We ran SevenNet-0 (machine-learned potential) on PtRuGeSi [Pm] (remark: doubtful: it relaxed to a cell whose proportions differ from the given one's by over 8%; without LO-TO splitting) and found that its maximum zone-center phonon frequency (no LO-TO splitting) is 341 1/cm.
When ZrNi₂Hg₃ [P6/mmm] is calculated with PET-OMat-S (machine-learned potential) (remark: without LO-TO splitting), the maximum zone-center phonon frequency (no LO-TO splitting) is 254 1/cm.
When Ag₇Al [I4/mmm] is calculated with EAM (force field) (remark: without LO-TO splitting), the maximum zone-center phonon frequency (no LO-TO splitting) is 223 1/cm.
When PtCoCu₂Al₆ [P3m1] is calculated with EAM (force field) (remark: without LO-TO splitting), the maximum zone-center phonon frequency (no LO-TO splitting) is 327 1/cm.
We ran HSE06 on Nb₂AuAl₃ [R-3m] (remark: without LO-TO splitting) and found that its maximum zone-center phonon frequency (no LO-TO splitting) is 534 1/cm.
When ordered Cs₀.₅Rb₀.₅Cu₂As [Pmm2] is calculated with MACE-MPA-0 (machine-learned potential) (remark: without LO-TO splitting), the maximum zone-center phonon frequency (no LO-TO splitting) is 231 1/cm.
When HfTiFe₃P₂ [R3m] is calculated with MACE-MPA-0 (machine-learned potential) (remark: without LO-TO splitting), the maximum zone-center phonon frequency (no LO-TO splitting) is 306 1/cm.
We ran BEEF-vdW on ZnLuAlSe₄ [I-4] (remark: without LO-TO splitting) and found that its maximum zone-center phonon frequency (no LO-TO splitting) is 347 1/cm.